First-principles data

According to PBEsol on HSE06 geometries, a complex of Y replacing Hf and Lu replacing Hf (Y_Hf–Lu_Hf) in monoclinic HfO₂ in #14 (defect charge -1, electron spin 1/2, point symmetry ~C1) (remark: this charge is never the stable one) has a net spin on all the Hf atoms of -0.03 electrons, a net spin on all the Lu atoms of 0.01 electrons, a net spin on all the O atoms of 1.02 electrons and a net spin on all the Y atoms of -0.01 electrons.

At the PBEsol on HSE06 geometries level, a complex of Ti replacing Hf and Sr replacing Hf (Ti_Hf–Sr_Hf) in HfZrO₄ in #7 (polar orthorhombic polymorph, (001) planes occupied alternately by hafnium and zirconium, defect with net charge -1, electron spin 1/2 and symmetry close to C1) (remark: this charge is never the stable one) shows a net spin on all the Hf atoms of -0.01 electrons, a net spin on all the O atoms of 0.99 electrons, a net spin on all the Sr atoms of 0.02 electrons, a net spin on all the Ti atoms of 0.00 electrons and a net spin on all the Zr atoms of 0.00 electrons.